Simulation summary

With HSE06+D3, we obtain for orthorhombic As1 F5 N2 (space group Immm) a density of 2.548 g/cm3 and a length of lattice vector a of 3.771 Å.
With PBEsol, we obtain for rhombohedral Bi2 Na1 O6 Ru1 (space group R3) a formation energy per atom of -1.27 eV atom⁻¹.
With PBEsol, we obtain for monoclinic Ge2 Mo1 Si4 Zr2 (space group C2) (at 6 GPa) a density of states N(E) averaged over approximately E$_{F}$ ± 0.2 eV of 0.256 states/eV per atom.
With SCAN, we obtain for Ca5MgTe5S (space group Cm) (remark: doubtful: it includes the strain energy of another functional's geometry) a formation energy per atom of -1.74 eV atom⁻¹.
Calculations on NbNi2Si2 (space group I4/mmm) with SevenNet-l3i5 (machine-learned potential) yield a c$_{11}$ of 230.2 GPa, a c$_{12}$ of 244.7 GPa, a c$_{13}$ of 200.9 GPa, a c$_{33}$ of 348.2 GPa and a c$_{44}$ of 61.07 GPa.
Calculations on Sc2Ni6B (space group Fm-3m) (+1.6% uniaxial strain along [110]) with LDA yield a density of states N(E) averaged over approximately E$_{F}$ ± 0.2 eV of 0.640 states/eV per atom.
Calculations on trigonal Co2 Fe1 Mn1 Pd8 (space group P-31m) with r2SCAN yield a calculated band gap E$_{g}$ of 0.00 eV.
With r2SCAN, we obtain for orthorhombic F4 Nb3 O8 Ta1 (space group Pmm2) a formation energy per atom of -3.15 eV atom⁻¹.
With PBEsol+D3(BJ), we obtain for α-Mg$_{2}$C$_{3}$ a calculated smallest direct gap of 2.663 eV.
Calculations on Mg5TeSe4 (space group Immm) (-1% biaxial strain in the (100) plane) with r2SCAN yield a V/N of 21.3 Å3/atom.
Calculations on orthorhombic B1 Rh2 (space group Pnnm) (at 4 GPa) with rSCAN yield a density of states N(E) averaged over approximately E$_{F}$ ± 0.2 eV of 0.808 states/eV per atom.
With EAM (force field), we obtain for tetragonal Co4 Cu4 Pd4 Pt1 (space group I4/m) a V/N of 12.9 Å3/atom.